{"formula": "Mo2W3C5", "sg": "Amm2", "case": "on the lattice of Ta2W3C5", "xc": "r²SCAN", "N(E) within ~0.2 eV of EF [states/eV per atom]": 0.172}
{"formula": "BaAg2SiS4", "sg": "I-42m", "xc": "r²SCAN+D3(BJ)", "E_f [eV/atom]": -1.1}